First-principles data

formula  space group  case  theory  remark  total magnetic moment per atom [Bohr magnetons per atom]
RuCuLiBr6  #146  -  DFT (LDA)  -  0.2
CoFe4Si  -  (101) slab, ~11 Å thick, indexed on the ordered crystal's axes, outermost Fe replaced by Ni  AM05  -  1.4
ZnAlMn2  #123  -  OFR2  -  1.2
WV2IrO8  Imm2  -  EV93  -  0.2
VInO4  -  (001) slab, around 7 angstroms thick, outermost oxygen swapped out for sulfur  DFT (LDA)  -  0.1
Ni2Co3Fe2 (11-20)  #160  slab thickness = 6.2 Å  optPBE-vdW  -  1.7
Ta2TiO6  P42/mnm  (001) surface, 13.3 Å film  r²SCAN+rVV10  -  0.1
Co4Fe3Ge2 (0001)  #164  slab thickness = 7.4 Å  DFT-r2SCAN  -  1.6
CoIr5  #189  -  PBEsol+SOC  not the ground state  0.2
ReMo4S9Te  #8  two-dimensional crystal, 2 ML  HSE06+D3(BJ)  -  0.0
MnAu2Ag  I-4m2  (100) surface, 8.0 Å film  DFT-r2SCAN  -  1.2
CoCr2Ge (110)  #216  slab thickness = 4.0 Å  DFT-PBEsol  doubtful: the result may have an error that comes from the set-up or the analysis  0.2